DFT results

Compound, Symmetry, Case, Functional, Remark, Ionization energy [eV], lab value
Sc2Ge2S5, P-3m1, "sheet, 2 layers", r²SCAN, -, 6.13, -
alpha-Ga2O3, R-3c, "(10-11) surface, 8.4 Å film", GGA-PBE, -, 7.34, -
HfZrS4, P21/m, "sheet, 1 layer", r2SCAN+rVV10, -, 6.69, -
BiSbSeTe2, "C2/m, #12", "2D slab, 2-layer-thick film", HSE06@PBE, -, 4.99, -
CdI2-type nickel dioxide, -, "2D slab, 1L", revPBE, -, 7.97, -
MgZnO2, P3m1, "(11-20) surface, 9.9 Å film", GGA-PBE, -, 5.76, -
lithium strontium phosphide (Li4SrP2), "R-3m, #166", "(10-10) face, 6.1 Å thick layer", GGA-PBEsol, -, 2.99, -
InBP2, -, "(11-20) film, about 7 Å thick (on the ordered crystal's own axes)", LDA, -, 5.07, -
double perovskite strontium magnesium tungstate(1 0 0), "I4/m, #87", 8.4 Å thick layer, r²SCAN, -, 5.51, -
Ge2Si3, C2/m, "(100) surface, 9.8 Å film, hydrogen-capped", PBE0@PBE, -, 5.02, -
MgPbSeTe(11-20), "R3m, #160", 6.4 Å thick layer, HSE06@PBE, -, 4.96, -
TiGeO4(1 0 0), "Cmmm, #65", 12.8 Å thick layer, B3LYP, -, 8.96, -
cadmium telluride (CdTe), -, "(1 1 0) face, 11.5 Å thick layer", GGA-PBEsol, -, 5.24, "ionisation energy = 5.78 eV ((110) face, photothreshold)"
ordered Ga0.5Al0.5Sb(11-20), "P3m1, #156", 11.0 Å thick layer, r²SCAN, -, 5.06, -
Sr2ZrTiO6, I4/m, "(100) surface, 5.6 Å film", GGA-PBEsol, -, 5.44, -
lead tin oxide (PbSn3O4), "Amm2, #38", "2D slab, 2-layer-thick film", HSE06@PBE, doubtful, 4.29, -
hafnium tin oxide (HfSnO4), "Cmmm, #65", "(1 0 0) face, 13.5 Å thick layer", LDA, -, 7.78, -
ordered Sn0.5Si0.5O2(0 1 0), "Cmmm, #65", 13.0 Å thick layer, HSE06@PBE, -, 8.61, -
Sn4TeSSe2, -, 2D slab, LDA, -, 4.13, -
HfZrS2Se2, "C2/m, #12", "2D slab, 2-layer-thick film", PBE+D3(BJ), -, 5.69, -
cassiterite (tin dioxide), -, "(1 1 0) face, 6.7 Å thick layer", HSE06@PBE, -, 9.11, SnO2 (P42/mnm): ionisation energy = 7.9 eV
elpasolite Cs2KScCl6(1 1 0), -, 15.7 Å thick layer, LDA, -, 6.65, -
PbBrI, "R3m, #160", "2D slab, 1L", LDA, doubtful, 6.57, -
sodium beryllium arsenide (NaBeAs), "P63/mmc, #194", "(11-20) face, 7.6 Å thick layer", LAK, -, 4.78, -